DFT results

Q: What does DD-r2SCAN give for the Ni_i-B_Si complex in diamond cubic silicon (M_tot = 1 μ_B at q = 0, M_tot = 0 μ_B at q = -1) (remark: other motions may carry the capture; such barriers missed their lab check, and real ones can be far lower)?
A: The Marcus electron-capture barrier, q = 0 is 1.10 eV.

Task: estimate the DD-r2SCAN result for the Cd_Si defect in beta-silicon nitride (P63/m) (M_tot = 1 μ_B at q = -1, M_tot = 0 μ_B at q = -2) (remark: such barriers missed their lab check, and real ones can be far lower).
Answer: hole capture barrier from Marcus theory (initial charge state -2) 0.37 eV